{"formula": "tetragonal Ba2Sn2Te", "sg": "I4/mmm", "xc": "DFT (r2SCAN)", "net spin moment [Bohr magnetons per atom]": 0.0}
{"formula": "Sn3Te2S10", "sg": "C2/m", "xc": "r²SCAN+rVV10", "net spin moment [Bohr magnetons per atom]": 0.0}
{"formula": "TiNi5Ge", "sg": "I4/mmm", "xc": "DFT (r2SCAN)", "remark": "the magnetic order is undecided", "net spin moment [Bohr magnetons per atom]": 0.0}
{"formula": "cubic AgHgGa3Sb4", "sg": "P-43m", "xc": "r²SCAN+rVV10", "net spin moment [Bohr magnetons per atom]": 0.0}
{"formula": "cubic Ba3Zn3N4", "sg": "I-43m", "xc": "DFT (r2SCAN)", "net spin moment [Bohr magnetons per atom]": 0.0}
{"formula": "tetragonal Ba2AgScO4", "sg": "P4/mmm", "xc": "DFT (r2SCAN)", "net spin moment [Bohr magnetons per atom]": 0.0}
{"formula": "tetragonal Fe2PdS4", "sg": "P-4m2", "xc": "r²SCAN+rVV10", "net spin moment [Bohr magnetons per atom]": 0.2}
{"formula": "monoclinic YAuF6", "sg": "C2/c", "xc": "DFT (r2SCAN)", "net spin moment [Bohr magnetons per atom]": 0.0}
{"formula": "monoclinic ZrAs2O5", "sg": "C2/c", "xc": "r²SCAN+rVV10", "net spin moment [Bohr magnetons per atom]": 0.0}
{"formula": "orthorhombic Cs2SrTe2", "sg": "Ibam", "xc": "DFT (r2SCAN)", "net spin moment [Bohr magnetons per atom]": 0.0}
{"formula": "tetragonal Cu2Be7O9", "sg": "P-4b2", "xc": "r²SCAN+U", "net spin moment [Bohr magnetons per atom]": 0.0}
{"formula": "monoclinic ThZr5Ni2", "sg": "P2_1/m", "xc": "DFT (r2SCAN)", "net spin moment [Bohr magnetons per atom]": 0.0}
{"formula": "tetragonal B2AsP", "sg": "I-42d", "xc": "r²SCAN+rVV10", "net spin moment [Bohr magnetons per atom]": 0.0}
{"formula": "Cu3MgRh2O6", "sg": "C2/m", "xc": "DFT (r2SCAN)", "remark": "the magnetic order is undecided", "net spin moment [Bohr magnetons per atom]": 0.1}
{"formula": "hexagonal TiNb3Te6", "sg": "P6_322", "xc": "r²SCAN+rVV10", "remark": "the magnetic order is undecided", "net spin moment [Bohr magnetons per atom]": 0.1}
{"formula": "monoclinic BBi", "sg": "P2_1/m", "xc": "r²SCAN+rVV10", "net spin moment [Bohr magnetons per atom]": 0.0}
{"formula": "cubic TlRhO3", "sg": "Fd-3m", "xc": "DFT (r2SCAN)", "net spin moment [Bohr magnetons per atom]": 0.0}
{"formula": "orthorhombic Zr2Zn2Sn", "sg": "Immm", "xc": "DFT (r2SCAN)", "net spin moment [Bohr magnetons per atom]": 0.0}
{"formula": "hexagonal FeSe", "sg": "P63/mmc", "xc": "DFT (r2SCAN)", "net spin moment [Bohr magnetons per atom]": 0.0}
{"formula": "BaHfTe2", "sg": "P63/mmc", "xc": "DFT (r2SCAN)", "net spin moment [Bohr magnetons per atom]": 0.0}
{"formula": "tetragonal ScInHfS5", "sg": "I4_1/amd", "xc": "r²SCAN+rVV10", "net spin moment [Bohr magnetons per atom]": 0.0}
{"formula": "Fe3TaO7", "sg": "R-3m", "xc": "r²SCAN+U+rVV10", "remark": "the magnetic order is undecided", "net spin moment [Bohr magnetons per atom]": 0.5}
{"formula": "hexagonal BaMg3O4", "sg": "P6_3/mmc", "xc": "DFT (r2SCAN)", "net spin moment [Bohr magnetons per atom]": 0.0}
{"formula": "Pt3Ge5", "sg": "P63/mmc", "xc": "DFT (r2SCAN)", "net spin moment [Bohr magnetons per atom]": 0.0}